Simulation summary

According to DFT (r2SCAN), Ca2Au2Pb [P4/mbm] has a size of the Au NMR quadrupolar coupling CQ of 314 MHz and a highest zero-field quadrupole resonance frequency of the Au nuclei of 159 MHz.

According to DFT (r2SCAN), Pd2PtAg [Cmmm] has an electric field gradient asymmetry η at the silver nucleus of 0.31.

At the DFT (r2SCAN) level, PrPtSb [P63mc] shows an EFG tensor eigenvalue Vzz for Pt of 29.2 ×10²¹ V/m² and an electric field gradient asymmetry η at the platinum nucleus of 0.00.

At the DFT (r2SCAN) level, Cu5Au2Al2 [C2/m] shows an EFG tensor eigenvalue Vzz for Au of -11.1 ×10²¹ V/m², an electric field gradient asymmetry η at the gold nucleus of 0.32, a size of the Au NMR quadrupolar coupling CQ of 147 MHz and a highest zero-field quadrupole resonance frequency of the Au nuclei of 74.7 MHz.

According to DFT (r2SCAN), Zr6CrBi2 [P-62m] has a Curie transition temperature of 190 K, a mean-field estimate of the ordering temperature of 315 K, a paramagnetic Curie–Weiss temperature of 315 K and a bandwidth of the spin-wave dispersion of 117 meV.

At the HSE06 + spin-orbit coupling level, positive charge carriers (holes) in BC8 Si shows a Seebeck coefficient at room temperature and a carrier concentration of 1e+18 cm⁻³ of -8 μV/K, a Seebeck coefficient at room temperature and a carrier concentration of 1e+19 cm⁻³ of 35 μV/K, a Seebeck coefficient at room temperature and a carrier concentration of 1e+20 cm⁻³ of 99 μV/K and a Seebeck coefficient at room temperature and a carrier concentration of 1e+21 cm⁻³ of 27 μV/K.

At the r²SCAN+rVV10 level, R-3c AlF3(01-12) on R3m Sb2TeSe2(0001) shows an interface dipole Δ of 0.18 eV.

At the DFT (r2SCAN) level, Zr2NiPtCu2In2 [P-4m2] shows an EFG tensor eigenvalue Vzz for Pt of -1.74 ×10²¹ V/m² and an electric field gradient asymmetry η at the platinum nucleus of 0.00.

According to r²SCAN + spin-orbit coupling, LaVOTe2 [C2/m] has a magnetocrystalline anisotropy constant of 0.81 MJ/m³, a MCA energy of 0.59 meV per magnetic atom, a μ₀H_K of 9.3 T, a magnetic hardness parameter of 4.62 and a theoretical (BH)_max of 10 kJ/m³.

According to hybrid DFT (HSE06), selenium substituting for oxygen (Se(O)) in O45.45Hf18.18Si18.18N18.18 glass (mean over sites) (remark: this method missed its lab check in oxides; a learned potential made the glass; only 2 of 6 sites gave a value) has a vertical CTL (0 → +1) vs. VBM of 0.27 eV and a 0 → +1 charge transition level below the conduction band bottom, atoms fixed in the relaxed structure of charge state 0 of 3.98 eV.

According to DFT (r2SCAN), ScIrAl [Pnma] has an EFG tensor eigenvalue Vzz for Ir of 22.1 ×10²¹ V/m² and an electric field gradient asymmetry η at the iridium nucleus of 0.28.

According to DFT (r2SCAN), Y2IrCuGa4 [Amm2] has an EFG tensor eigenvalue Vzz for Ir of 12.5 ×10²¹ V/m², an electric field gradient asymmetry η at the iridium nucleus of 0.32, a size of the Ir NMR quadrupolar coupling CQ of 247 MHz and a highest zero-field quadrupole resonance frequency of the Ir nuclei of 126 MHz.

According to r²SCAN+U, ZnNi2IrO6 [R3] has a size of the Ir NMR quadrupolar coupling CQ of 104 MHz and a highest zero-field quadrupole resonance frequency of the Ir nuclei of 51.8 MHz.

At the DFT (r2SCAN) level, the 193Ir Mössbauer effect in ScRuIrIn [Pmmm] shows a quadrupole splitting ΔEQ of Ir of -2.44 mm/s, an EFG tensor eigenvalue Vzz for Ir of -13.9 ×10²¹ V/m² and an electric field gradient asymmetry η at the iridium nucleus of 0.94.

According to DFT (r2SCAN), HgIr(PO4)2 [C2/m] has an Ir spin moment magnitude (with SOC) of 0.35 Bohr magnetons and a total spin mag. moment incl. SO coupling of 0.79 μB per formula unit.

According to r²SCAN with HSE06 band edges, O vacancy in CeHf3O8 [P-1] (site 2i at 0.07 0.98 0.62) (remark: further charges may be stable) has a trap depth Ec − Et (+2/+1) of 1.09 eV.

According to HSE06 + spin-orbit coupling, positive charge carriers (holes) in CsVO3 [Pbcm] (remark: The holes are so heavy that they may hop rather than move in bands, which the calculation assumes) has a maximum S²σ/τ at room temperature of 14 ×10¹⁰ W/(m K² s), a maximum S²σ/τ at 600 K of 17 ×10¹⁰ W/(m K² s) and a maximum S²σ/τ at 900 K of 17 ×10¹⁰ W/(m K² s).

At the DFT (r2SCAN) level, LaNiIrSnP [P4/nmm] shows an EFG tensor eigenvalue Vzz for Ir of -16.5 ×10²¹ V/m², an electric field gradient asymmetry η at the iridium nucleus of 0.00, a size of the Ir NMR quadrupolar coupling CQ of 326 MHz and a highest zero-field quadrupole resonance frequency of the Ir nuclei of 163 MHz.

At the hybrid DFT (HSE06) level, Rb2MgPaS4 [P2/m] shows a theoretical direct gap Eg^dir of 1.90 eV.

At the DFT (r2SCAN) level, the 197Au Mössbauer effect in Sr2AuGe2 [C2/m] shows a quadrupole splitting ΔEQ of Au of 4.77 mm/s, an EFG tensor eigenvalue Vzz for Au of 44.8 ×10²¹ V/m² and an electric field gradient asymmetry η at the gold nucleus of 0.16.

According to DFT (r2SCAN), AgHgPuO5 [C2/c] has an EFG tensor eigenvalue Vzz for Hg of -60.1 ×10²¹ V/m², an electric field gradient asymmetry η at the mercury nucleus of 0.04, a size of the Hg NMR quadrupolar coupling CQ of 562 MHz and a highest zero-field quadrupole resonance frequency of the Hg nuclei of 281 MHz.

At the r²SCAN with hybrid band edges level, amorphous Al0.7Ta0.3O1.54N0.17 on 4H-SiC (remark: a learned potential made the glass; this method failed a lab check: barrier for electrons) shows a conduction band discontinuity (Al0.7Ta0.3O1.54N0.17 relative to 4H-SiC) of 0.73 eV.

According to r²SCAN + spin-orbit coupling, Ca2LaNi9 [R-3m] has an orbital moment of La for c-axis magnetisation of -0.006 Bohr magnetons and a La orbital moment for magnetization along the a axis of -0.005 Bohr magnetons.

At the DFT (r2SCAN) level, La3IrAu [P-1] shows an EFG tensor eigenvalue Vzz for Ir of -13.7 ×10²¹ V/m², an electric field gradient asymmetry η at the iridium nucleus of 0.61, a size of the Ir NMR quadrupolar coupling CQ of 269 MHz, a highest zero-field quadrupole resonance frequency of the Ir nuclei of 143 MHz, an EFG tensor eigenvalue Vzz for Au of 15.6 ×10²¹ V/m² and an electric field gradient asymmetry η at the gold nucleus of 0.64.